Simulation summary

Ta2V3Si3 (space group Ibam), (211) surface; DFT (r2SCAN); work function: 4.38 eV
rhombohedral KNbO3 (space group R3m); r2SCAN+rVV10; magnetic moment: 0.00 μB per atom